Computed values

- ScGaAlN3 (I4mm), -0.8% uniaxial strain along [001]: PBE0 calculated lowest direct bandgap 2.738 eV
- InSb3STe2Se3 (Cm, monoclinic): optB88-vdW (remark: doubtful: it includes the strain energy of another functional's geometry) ΔH_mix relative to InSb3STe5 (Cm) and InSb3SSe5 (Cm) -3.749 meV atom⁻¹
- La2NiGe3 (Pmm2, orthorhombic): HSE06 density of states within about 0.2 eV of the Fermi energy 0.294 states/eV per atom
- A15 V3Ir (Pm-3n, cubic), +3.6% biaxial strain in the (111) plane, other dimensions held: PBEsol calculated bandgap energy 0.00 eV [lab value: unstrained V3Ir (A15, Pm-3n): band gap 0 eV (a metal, no gap)]